Task: estimate the revPBE result for InBN₂ (R3m) (at p = 2 GPa).
Answer: calculated E_g (direct) 0.874 eV

Task: estimate the r2SCAN+rVV10 result for GeSSe (P3m1).
Answer: average volume per atom 21 A^3/atom

Task: estimate the HSE06@PBE result for cubic AlN (F4̄3m).
Answer: calculated band gap E_g 4.6 eV
Experiment gives it a band gap of 5.34 eV (zincblende).

Q: What does PET-OMat-S (machine-learned potential) give for ordered NiGe₀.₂₅Si₀.₇₅ (R3)?
A: The ΔH_f is -0.3 eV/atom.

Task: estimate the PW91 result for HfSiO₄ (C2) (at p = 4 GPa).
Answer: electron effective mass m* 0.86 m_e

Q: What does DFT (PBEsol) give for InGaAl2N4 (P3m1) (+2% biaxial strain in the (11-20) plane)?
A: The relative change in the (112̄0) interplanar spacing is -1.262 %.

Task: estimate the PET-OMat-S (machine-learned potential) result for ordered RuGe₀.₅Si₀.₅ (P2₁/m).
Answer: G_VRH 87.99 GPa, aggregate Young's modulus Y (VRH) 229.1 GPa, Hill-averaged Poisson ratio 0.302, polycrystalline longitudinal sound velocity 5.946 km s⁻¹, v_t (polycrystal) 3.167 km s⁻¹ and θ_D from the mean sound velocity 433.7 K

Task: estimate the rSCAN result for TaTiW2 (Pmmm) (remark: doubtful: it includes the strain energy of another functional's geometry).
Answer: ΔH_f 0.0 eV/atom

Task: estimate the DFT (PBE) result for ordered Hg₂SnS₂Te₀.₅Se₀.₅ (Amm2).
Answer: ΔH_f -0.2 eV/atom

Q: What does PBE+D3 give for Si4C3Ge (Amm2) (remark: doubtful: it includes the strain energy of another functional's geometry)?
A: The ΔH_f is 0.2 eV/atom.

Q: What does DFT (PBE) give for ordered Ta₀.₅Nb₀.₅P (Imm2) (under biaxial strain of +3% in the (001) plane)?
A: The average volume per atom is 16 A^3/atom.

Task: estimate the PET-MAD-S 1.6 (machine-learned potential) result for YSnSbS₄ (I4̄m2) (remark: without LO-TO splitting).
Answer: top zone-centre optical mode 263 cm⁻¹

Task: estimate the PET-MAD-S 1.6 (machine-learned potential) result for GaIn₂Sb₂As (Imm2).
Answer: average volume per atom 31 A^3/atom

Task: estimate the RPBE result for Mo6PbS8 (R-3) (+3% biaxial strain in the (0001) plane) (remark: doubtful).
Answer: N(E) within ~0.4 eV of E_F 0.510 states/eV per atom

Task: estimate the rev-vdW-DF2 result for ordered W₀.₂₅Mo₀.₇₅Te₂ (Imm2) (under biaxial strain of -1% in the (010) plane).
Answer: calculated band gap E_g 0.7 eV

Task: estimate the DFT (PBE) result for ordered Cs₁.₅K₀.₅AgBi (Pm).
Answer: cell parameter a 7.021 Å, b-axis length 6.945 Å, unit-cell edge length c 7.545 Å, crystal density 5.059 g cm⁻³, average distance from each atom to its closest neighbor 3.360 Å and conventional-cell β 107.1 deg

Task: estimate the PW91 result for Sn₄Cu₃Au (P2/m) (under biaxial strain of +1% in the (001) plane).
Answer: N(E) within ~0.2 eV of E_F 0.328 states/eV per atom

Q: What does DFT (PBE) give for a sheet of SbInSeTe2?
A: The ΔH_f is -0.2 eV/atom.

Q: What does DFT (PBE) give for Ni₄HfCaSi₄ (C2/m)?
A: The N(E) within ~0.2 eV of E_F is 0.610 states/eV per atom.

Task: estimate the DFT (PBE) result for Co₈RhIr (P3m1) (under biaxial strain of -0.75% in the (0001) plane).
Answer: average volume per atom 12 A^3/atom

Task: estimate the HSEsol result for ordered Sn₀.₅Si₀.₁₂₅Ge₀.₃₇₅ (P3m1) (under biaxial strain of -1.5% in the (0001) plane).
Answer: calculated band gap E_g 0.3 eV

Q: What does DFT (PBEsol) give for Hf₂PbBaO₆ (P4/mmm) (under biaxial strain of -1.5% in the (001) plane)?
A: The cell parameter a is 4.070 Å, the unit-cell edge length c is 8.326 Å, the crystal density is 9.603 g cm⁻³, the average distance from each atom to its closest neighbor is 2.213 Å, the shortest Hf–X distance (X in the first shell) is 2.035 Å and the distance from hafnium to the furthest atom in its first coordination sphere is 2.104 Å.

Task: estimate the Stillinger-Weber (force field) result for a sheet of W2S3Se (+2% biaxial strain in its plane).
Answer: E_strain 10.69 meV/atom and average in-plane stress (tensile positive) 2.818 N/m

Task: estimate the MACE-MPA-0 (machine-learned potential) result for HfTiCrN₃ (P3m1).
Answer: elastic constant C44 122.6 GPa, Hill-averaged Poisson ratio 0.296, polycrystalline longitudinal sound velocity 6.640 km s⁻¹, v_t (polycrystal) 3.573 km s⁻¹ and θ_D from the mean sound velocity 555.4 K